Within LAK, the Ti-Co-Ir-Al compound TiCoIrAl (Pmmm) (remark: doubtful: it includes the strain energy of another functional's geometry) is found to have an energy of formation of -0.70 eV per atom.